Calculated properties

At the r2SCAN+rVV10 level, the band of the bend of OH bonded to Si (mixed with the Si-O stretch of OH bonded to Si; motion of the slab's own bonds; the higher in wavenumber of 2 such; one mode per cell) at the reacting site before the step O-MoOCl3* + H → O-MoOCl2* + HCl (earlier: MoOCl4 binds at O-H and loses Cl as HCl) on SiO2(101) (α-cristobalite, 4.9 single silanols/nm²) (1.6 nm² per periodic cell) shows a share of the assigned vibration in the band of 39 %. According to r2SCAN+rVV10, the band of the antisymmetric deformation of CH3 bonded to N (mixed with the antisymmetric deformation of CH3 bonded to C; 4 modes per cell) at the reacting site after the step N-H* + Mo(NtBu)2(NMe2)2 → N-Mo(NtBu)2(NMe2)* + HNMe2 on β-Si3N4(0001) with 6.0 NH2 and 6.0 NH per nm² (1.5 nm² cell) (remark: the product may have lower forms) has a share of the assigned vibration in the band of 69 %. According to r2SCAN+rVV10, the band of the bend of OH bonded to two Hf (mixed with the antisymmetric Hf-O stretch of O bonded to two Hf; the 4th highest in wavenumber of 4 such; one mode per cell) at the reacting site after the step O-H* + Hf(OMe)4 → O-Hf(OMe)3* + MeOH on hydroxylated (-111)-oriented monoclinic HfO2 surface with 2.3 × 10¹⁴ terminal and 2.3 × 10¹⁴ bridging OH per cm² (1.3 nm² per periodic cell) (remark: the product may have lower forms) has a share of the assigned vibration in the band of 73 %.